Calculated properties

- YScB₂N₄ [P4/mmm]: PBEsol crystal density 4.117 g/cm3, average nearest-neighbor distance 1.879 Å, a-axis length 3.115 Å, unit-cell parameter c 8.793 Å, mean distance between the boron site and the 6 closest atoms 2.205 Å
- CuAu-type PtNi, 16 GPa: SevenNet-0 (machine-learned potential) lowest optical-branch frequency at the BZ center (negative for an imaginary mode) 153.4 cm⁻¹